Simulation summary

Formula, Symmetry, Case, Method, Result, expt.
ordered Ge0.5Sn0.5Se2, -, "two-dimensional (2D) nanosheet, biaxially strained in plane by +1.6%", LDA, theoretical energy band gap 0.2 eV, -
MnInAl, Fmmm, -1.6% (010) biaxial strain, PBEsol, first-shell In bond distance (max.) 3.181 angstrom; ε_⊥ (normal to the (010) plane) 0.494 %, -
chalcopyrite CdSnAs2, I-42d, -, r2SCAN, polycrystalline shear modulus in the Voigt-Reuss-Hill approximation 25.75 GPa; aggregate Young's modulus Y (VRH) 66.90 GPa; elastic stiffness c11 78.04 GPa; elastic stiffness c12 44.06 GPa; elastic stiffness c13 44.61 GPa; elastic stiffness c33 75.91 GPa, Young's modulus 75.3 GPa
ordered Zr0.5Ti0.5Se2, -, "two-dimensional (2D) nanosheet, biaxially strained in plane by +1%", HSEsol, theoretical energy band gap 0.3 eV, -
Mn4B6O15, P1, -, PBE+U, cell volume per atom 12 Å³/atom, -
KZnBi, P4/nmm, -, SevenNet-0 (machine-learned potential), frequency of the lowest Γ-point optical mode (negative values denote imaginary frequencies) 24.53 cm⁻¹, -
Ba3P, P6_3/mcm, -, r2SCAN, unit-cell parameter a 8.207 angstrom; c-axis lattice parameter 8.096 angstrom; density 3.115 g/cc; ⟨d_NN⟩ 3.141 angstrom; minimum first-shell coordination distance d_min of Ba 3.141 angstrom; first-shell Ba bond distance (max.) 3.141 angstrom, -
ordered Hf0.25Zr0.25Ti0.5O2, Pm, -, PBE0, theoretical lowest direct band-gap energy E_dir 5.378 eV, -
Co3Fe, Pm-3m, -, PBEsol, DOS near E_F (about ±0.2 eV) 1.085 states/eV per atom; degree of spin polarisation around E_F -56.82 %; polycrystalline shear modulus in the Voigt-Reuss-Hill approximation 100.3 GPa; aggregate Young's modulus Y (VRH) 262.1 GPa; elastic stiffness c11 301.1 GPa; elastic stiffness c12 188.2 GPa, -
NbIr3, Pm-3m, -, WC, DOS near E_F (about ±0.2 eV) 0.403 states/eV per atom; average Fermi velocity 5.922 10⁵ m/s, -
MgZn5O6, Cm, -, PBE, hole conductivity effective mass (directional harmonic mean) 0.602 m_0, -
Hg2PbSe2Te, Immm, -, PET-MAD-S 1.6 (machine-learned potential), ΔH_f -0.3 eV atom⁻¹, -